Task: estimate the DFT (r2SCAN) result for AgCaCl₃ [#162].
Answer: E_f -1.9 eV/atom

Task: estimate the hybrid DFT (HSE06) result for InLi₂BS₄ [#82].
Answer: E_f -1.0 eV/atom

Q: What does PET-OMAD-S (machine-learned potential) give for ZnAgCuGeS₄ [#82]?
A: The E_f is -0.4 eV/atom.

Q: What does hybrid DFT (HSE06) give for SrZn4Pd [P-6m2]?
A: The E_f is -0.4 eV/atom.

Q: What does hybrid DFT (HSE06) give for CrSi2-type TaGe₂?
A: The E_f is -0.3 eV/atom.

Task: estimate the SevenNet-0 (machine-learned potential) result for SnLu₂ [#194].
Answer: E_f -0.5 eV/atom

Q: What does DFT-PBEsol give for α-PbO2-type SnO₂ [#60]?
A: The E_f is -1.7 eV/atom.
In experiments on SnO2 (rutile, P42/mnm), the formation enthalpy is -138.8 kcal/mol.

Task: estimate the DFT-PBEsol result for Zn₂PtSr [#166].
Answer: E_f -0.5 eV/atom

Q: What does SCAN give for ordered MgS₀.₅Se₀.₂₅Te₀.₂₅ [#38]?
A: The E_f is -1.4 eV/atom.

Task: estimate the optB88-vdW result for TaWV2C4 [P2/m].
Answer: E_f -0.4 eV/atom

Task: estimate the DFT-PBEsol result for Ca4TeSIBr [P2/m].
Answer: E_f -1.6 eV/atom

Task: estimate the HSE06+D3(BJ) result for Zr₃S₅Te [#156].
Answer: E_f -1.7 eV/atom

Task: estimate the PET-OMAD-S (machine-learned potential) result for Ir₃Zr₂Mg [#123].
Answer: E_f -0.7 eV/atom

Task: estimate the optB88-vdW result for Al₄ZnAs₄Se [#160] (remark: doubtful: it includes the strain energy of another functional's geometry).
Answer: E_f -0.6 eV/atom

Task: estimate the vdW-DF-cx result for LaH₂I [#166].
Answer: E_f -1.2 eV/atom

Q: What does PET-OMat-S (machine-learned potential) give for ZnK₂RbCsSb₂ [#160]?
A: The E_f is -0.4 eV/atom.

Task: estimate the PET-OMat-S (machine-learned potential) result for Ga₂CaS₄ [#66].
Answer: E_f -1.1 eV/atom

Task: estimate the rev-vdW-DF2 result for CuSrGe₃ [#107].
Answer: E_f -0.3 eV/atom

Q: What does DFT (r2SCAN) give for Pd₄HfLu₃ [#8]?
A: The E_f is -0.9 eV/atom.

Task: estimate the DFT (LDA) result for Co₂Si [#194].
Answer: E_f -0.5 eV/atom
As measured, Co2Si (Pnma) has a formation enthalpy of -27.6 kcal/mol (298 K, listed as formation energy).

Task: estimate the DFT (r2SCAN) result for Hf₃CO₂ [#139].
Answer: E_f -1.9 eV/atom

Task: estimate the r²SCAN+D3(BJ)-ATM result for TaScCa₂O₆ [#225].
Answer: E_f -3.4 eV/atom

Task: estimate the mBEEF result for Ta₂ZnCaN₂O₄ [#121].
Answer: E_f -2.0 eV/atom

Q: What does DFT-PBEsol give for ZnIr2Se4 [Fd-3m]?
A: The E_f is -0.4 eV/atom.

Task: estimate the DFT (r2SCAN) result for ordered NbAs₀.₂₅P₀.₇₅ [#25].
Answer: E_f -1.0 eV/atom

Q: What does optB88-vdW give for YSc3In4 [I4/mmm] (remark: doubtful: it includes the strain energy of another functional's geometry)?
A: The E_f is -0.4 eV/atom.

Q: What does vdW-DF3-opt1 give for ZnY₂Si₂ [#71]?
A: The E_f is -0.7 eV/atom.

Task: estimate the mBEEF result for RuZr₂Si₂ [#127].
Answer: E_f -0.9 eV/atom

Q: What does rSCAN give for MgCdZn3Te5 [Imm2] (remark: doubtful: it includes the strain energy of another functional's geometry)?
A: The E_f is -0.6 eV/atom.

Q: What does PET-OMat-S (machine-learned potential) give for ordered Ba₀.₅Sr₀.₅Zn₂ [#191]?
A: The E_f is -0.2 eV/atom.

Q: What does PET-OMat-S (machine-learned potential) give for NiCo2Ga3 [P4/mmm]?
A: The E_f is -0.3 eV/atom.

Q: What does PET-MAD-S 1.6 (machine-learned potential) give for ordered Ba₀.₅Sr₀.₅ [#194]?
A: The E_f is 0.0 eV/atom.